{"compound": "Al3InAs4", "space_group": "P-43m, #215", "system": "Ba substitutional on In, ordered alloy", "method": "HSE06", "nearest-neighbor Ba-As distance (charge state -1) [Å]": 2.97, "Ba off-site displacement, q = -1 [Å]": 0.47}